Relaxed structures from a DFT study of F on O's site next to Hf on Al's site in Al2O3 (R-3c)

They can include metastable forms, forms that only their symmetry keeps from distorting, and reference structures, such as a clean host or a free molecule. Many lattices were held, and may come from another functional. Learned potentials proposed many of the starting structures, and made any amorphous part.

A supercell with the defect (75 Al, 1 F, 1 Hf and 113 O atoms, charge +1, net moment 1 μB), relaxed in HSE06:
190
Lattice="4.7596 10.9917 -4.3321 7.1393 -9.6178 -4.3321 -11.8989 -1.374 -4.3321" pbc="T T T"
O 0.931 1.328 -11.845
Al -0.007 -0.028 -11.044
Al 0.009 -2.756 -10.587
Al -2.386 1.373 -10.582
Al 2.374 1.36 -10.51
O -0.94 -4.136 -9.763
O -3.107 -2.811 -9.761
O -0.918 4.118 -9.761
O -3.213 -5.229 -9.717
O 1.649 -2.867 -9.739
O -0.727 -1.269 -9.743
O 4.041 -1.274 -9.727
O -3.305 0.009 -9.748
O 1.458 -0.018 -9.712
O 6.224 0.007 -9.744
O 4.036 1.249 -9.724
O -0.736 1.256 -9.741
O -3.112 2.862 -9.746
O 1.65 2.86 -9.738
O -3.11 5.381 -9.749
F -3.196 -8.484 -9.427
Al -4.822 -5.465 -8.867
Al 0.021 -5.489 -8.889
Al -2.38 -1.354 -8.905
Al 2.385 -1.387 -8.889
Al 7.147 -1.351 -8.909
Al -4.764 2.745 -8.906
Al -0.007 2.743 -8.905
Al 4.769 2.748 -8.902
Al -2.371 6.861 -8.904
Al -2.392 -4.09 -8.41
Al 2.38 -4.119 -8.419
Al -4.757 -0.004 -8.429
Al 0.004 -0.006 -8.408
Al 4.757 0 -8.405
Al 9.519 0.023 -8.436
Al -2.388 4.118 -8.422
Al 2.382 4.124 -8.425
Al -4.766 8.168 -8.411
Al -4.808 -8.308 -8.335
O -6.432 -8.352 -7.57
O -4.008 -6.795 -7.621
O 0.745 -6.756 -7.556
O -6.221 -5.504 -7.586
O -1.47 -5.513 -7.609
O 3.297 -5.488 -7.58
O -4.042 -4.235 -7.559
O 0.723 -4.236 -7.582
O 5.48 -4.227 -7.586
O -6.413 -2.64 -7.577
O -1.649 -2.632 -7.58
O 3.105 -2.639 -7.573
O 7.859 -2.618 -7.6
O -3.836 -1.374 -7.582
O 0.92 -1.38 -7.567
O 5.681 -1.366 -7.574
O 10.447 -1.343 -7.596
O -6.403 -0.129 -7.581
O -1.651 -0.112 -7.579
O 3.105 -0.116 -7.571
O 7.869 -0.097 -7.591
O -4.035 1.482 -7.588
O 0.724 1.485 -7.583
O 5.49 1.489 -7.579
O 10.254 1.498 -7.586
O -6.227 2.747 -7.58
O -1.462 2.744 -7.592
O 3.303 2.749 -7.586
O 8.063 2.752 -7.584
O -4.036 4.003 -7.582
O 0.725 4.01 -7.598
O 5.488 4.012 -7.585
O -6.418 5.602 -7.58
O -1.653 5.608 -7.598
O 3.111 5.615 -7.6
O -3.835 6.841 -7.575
O 0.925 6.879 -7.608
O -6.408 8.116 -7.569
O -1.648 8.124 -7.578
O -1.612 -8.408 -7.537
O -4.011 9.641 -7.52
Al 9.511 -2.661 -6.768
Al -2.385 1.374 -6.751
Al 2.377 1.376 -6.751
Al -0.001 5.503 -6.782
Al 4.757 5.501 -6.755
Al -7.155 -6.863 -6.724
Al -2.364 -6.89 -6.729
Al 2.391 -6.867 -6.732
Al 0 -2.751 -6.732
Al -4.759 -2.743 -6.733
Al 4.754 -2.738 -6.737
Al -7.089 1.344 -6.735
Al 7.139 1.381 -6.742
Al -4.765 5.479 -6.732
Al -2.352 9.596 -6.705
Al 2.387 -9.612 -6.259
Al 4.751 -5.476 -6.267
Al -7.135 -1.397 -6.261
Al -2.377 -1.376 -6.26
Al 7.128 -1.36 -6.258
Al -4.76 2.741 -6.26
Al 4.76 2.745 -6.262
Al -0.013 2.755 -6.273
Al -2.387 6.866 -6.26
Al 2.383 6.895 -6.284
Al 7.134 6.864 -6.257
Al -4.755 -5.491 -6.24
Al 0.01 -5.501 -6.25
Al 2.372 -1.371 -6.249
Hf -9.625 2.746 -6.232
O -0.767 4.253 -5.467
O 1.44 5.528 -5.485
O 4.041 -9.716 -5.423
O 1.662 -8.13 -5.411
O 6.448 -8.098 -5.41
O -0.92 -6.873 -5.418
O 3.856 -6.859 -5.417
O -3.104 -5.616 -5.429
O 1.659 -5.605 -5.408
O 6.491 -5.625 -5.447
O -5.49 -4.013 -5.415
O -0.728 -4.013 -5.425
O 4.036 -4.011 -5.408
O -8.062 -2.763 -5.408
O -3.299 -2.746 -5.423
O 1.456 -2.748 -5.408
O 6.195 -2.732 -5.41
O -10.231 -1.505 -5.382
O -5.486 -1.497 -5.413
O -0.728 -1.485 -5.41
O 4.02 -1.483 -5.409
O -7.859 0.079 -5.394
O -3.101 0.107 -5.417
O 1.643 0.117 -5.408
O 6.408 0.117 -5.416
O -5.649 1.342 -5.419
O -0.921 1.383 -5.412
O 3.837 1.365 -5.427
O -7.753 2.586 -5.36
O -3.116 2.63 -5.428
O 1.651 2.636 -5.445
O 6.406 2.638 -5.416
O -5.482 4.23 -5.412
O 4.025 4.241 -5.436
O -3.309 5.497 -5.417
O 6.212 5.492 -5.417
O -0.735 6.782 -5.43
O 4.034 6.771 -5.438
O 6.408 8.344 -5.41
O 1.657 8.372 -5.425
O 3.845 9.635 -5.418
Al 2.351 4.157 -4.687
Al 4.753 -8.24 -4.577
Al -2.378 -4.12 -4.589
Al 2.378 -4.122 -4.568
Al -4.748 -0.02 -4.573
Al -0.007 0 -4.574
Al 4.761 0 -4.577
Al -2.4 4.124 -4.599
Al 4.749 8.246 -4.579
Al -9.388 -0.191 -4.415
Al -0.048 5.552 -4.165
Al 2.379 -6.866 -4.087
Al -4.759 -2.747 -4.094
Al 0.005 -2.741 -4.089
Al 4.741 -2.735 -4.09
Al -7.094 1.366 -4.06
Al -2.403 1.361 -4.116
Al 2.391 1.36 -4.118
Al 4.762 5.503 -4.113
O 0.828 4.133 -3.45
O 0.924 -4.118 -3.252
O -1.646 -2.849 -3.258
O -4.021 -1.26 -3.253
O 3.153 2.826 -3.296
O -1.707 2.865 -3.282
O 3.072 5.452 -3.336
O 3.106 -5.383 -3.246
O 3.105 -2.861 -3.244
O 0.733 -1.247 -3.239
O -6.207 -0.017 -3.237
O -1.447 0.023 -3.247
O 3.302 -0.004 -3.245
O -4.032 1.261 -3.249
O 0.747 1.289 -3.231
Al -0.092 2.774 -2.557
Al -2.368 -1.361 -2.415
Al 2.384 -1.378 -2.4
Al 0.02 0.012 -1.912
